## a vacancy of S in free-standing monolayer PdS2 (pentagonal)
r2SCAN+rVV10 results
remark: such values missed their lab check
transition level above valence band (+1/0): -0.36 eV
transition level below conduction band (+1/0): 1.79 eV
transition level relative to the vacuum level (+1/0): -6.11 eV
transition level above valence band (0/-1): 1.60 eV
transition level below conduction band (0/-1): -0.16 eV
transition level relative to the vacuum level (0/-1): -4.16 eV

## Na_ad on free-standing ML InSe
dielectric-dependent range-separated hybrid r2SCAN results
remark: depends on the cell's size; a charge is only barely stable; such values missed their lab check
transition level above valence band (0/-1): 3.16 eV
transition level below conduction band (0/-1): 0.01 eV
transition level relative to the vacuum level (0/-1): -3.78 eV

## beta-Si3N4, Cd substitutional on Si, net spin moment: 1 μB for charge -1, 0 μB for charge -2
DD-r2SCAN results
transition level above valence band (-1/-2): 2.04 eV
transition level below conduction band (-1/-2): 4.91 eV

## Si, interstitial Ru atom
hybrid DFT (HSE06) results
remark: a lower state may be missing; less sure for a partly filled d or f shell; a charge may not be stable; this method missed its lab check
transition level above valence band (0/-1): 1.08 eV
transition level below conduction band (0/-1): 0.06 eV
measured: Si (Fd-3m): defect level below the conduction band 0.14 eV (for Ru, acceptor, interstitial (uncertain)), defect level below the conduction band 0.14 eV (single crystal, for Ru, acceptor, interstitial, DLTS)

## alpha-Al2O3, C substitutional on Al, lowest-energy configuration for each charge state
DFT (r2SCAN) results
remark: not checked against measurements
transition level above valence band (+1/0): 3.80 eV
pressure coefficient of the transition level's height above the valence band (+1/0): -15 meV/GPa
pressure coefficient of the transition level's depth below the conduction band (+1/0): 65 meV/GPa

## quartz (SiO2) [P3221, #154], vacancy–vacancy complex (Va_O–Va_Si), N↑ − N↓ equivalent to 0 μB at q = 0 and 1 μB at q = -1, higher-lying local minimum at q = -1
DD-r2SCAN results
transition level above valence band (0/-1): 5.33 eV
transition level below conduction band (0/-1): 5.25 eV

## c-BAs, interstitial Cr atom
G₀W₀@r2SCAN + r2SCAN relaxation energies results
remark: a lower state may be missing; less sure for a partly filled d or f shell; not converged with the cell's size; not checked against measurements
transition level above valence band (+1/0): 0.73 eV

## GaN, interstitial Mo atom, lowest-energy configuration for each charge state
hybrid DFT (HSE06) results
remark: not checked against measurements
transition level above valence band (+2/+1): 2.42 eV
pressure coefficient of the transition level's height above the valence band (+2/+1): -2 meV/GPa
pressure coefficient of the transition level's depth below the conduction band (+2/+1): 40 meV/GPa

## H_N in free-standing monolayer h-BN
rev-vdW-DF2 results
remark: such values missed their lab check
transition level above valence band (+2/+1): -1.16 eV
transition level relative to the vacuum level (+2/+1): -7.13 eV
transition level above valence band (+1/0): -0.47 eV
transition level relative to the vacuum level (+1/0): -6.45 eV
transition level above valence band (0/-1): 4.53 eV
transition level relative to the vacuum level (0/-1): -1.45 eV

## zinc-blende GaAs [F-43m], interstitial Ir, net spin 1 μB at charge +2 and 2 μB at charge +1
DD-r2SCAN results
remark: the spin is unsure
transition level above valence band (+2/+1): 0.19 eV
transition level below conduction band (+2/+1): 1.16 eV

## 4H-SiC, interstitial Co atom, lowest-energy configuration for each charge state
DD-r2SCAN results
remark: not checked against measurements
transition level above valence band (+1/-1): 2.15 eV
pressure coefficient of the transition level's height above the valence band (+1/-1): -1 meV/GPa
pressure coefficient of the transition level's depth below the conduction band (+1/-1): 4 meV/GPa

## ScAl7N8 [Cm], interstitial Cl, an ordered alloy
r2SCAN with HSE06 band edges results
remark: a lower state may be missing; not converged with the cell's size; a charge may not be stable; the host's gap may be too narrow
transition level above valence band (+1/0): 2.27 eV
transition level below conduction band (+1/0): 3.08 eV

## HfZrO4 [P-1, #2], Ta substitutional on Zr, alloy with ordered site occupancies
hybrid DFT (HSE06) results
remark: spin-orbit coupling matters here, and is left out; less sure for a partly filled d or f shell; the host's gap may be too narrow; this method missed its lab check
transition level above valence band (+1/0): 4.61 eV
transition level below conduction band (+1/0): 0.84 eV
transition level above valence band (0/-1): 5.16 eV
transition level below conduction band (0/-1): 0.29 eV

## o-HfO2 [Pca21, #29], N substitutional on O, lattice site of multiplicity 4 and Wyckoff letter a, bonded to 3 Hf and 1 O, bond lengths averaging 2.21 Å
r2SCAN with HSE06 band edges results
remark: a charge may not be stable; an unsure finite-size correction; the carriers may be the host's own; the host's gap may be too narrow; this method missed its lab check
transition level above valence band (+5/+4): 0.04 eV
transition level below conduction band (+5/+4): 6.05 eV

## cubic Y2O3 [Ia-3], interstitial Mo
DD-RSH-CAM results
remark: a lower state may be missing; less sure for a partly filled d or f shell; an unsure finite-size correction; the host's gap may be too wide; this method missed its lab check
transition level above valence band (+6/+5): 1.44 eV
transition level below conduction band (+6/+5): 5.64 eV

## Si2ON2 [Cmc21], Fe on Si's site
DD-RSH-CAM results
remark: less sure for a partly filled d or f shell; the host's gap may be too wide; this method missed its lab check
transition level above valence band (+1/0): 1.22 eV
transition level below conduction band (+1/0): 6.88 eV
transition level above valence band (0/-1): 1.85 eV
transition level below conduction band (0/-1): 6.26 eV
transition level above valence band (-1/-2): 6.05 eV
transition level below conduction band (-1/-2): 2.05 eV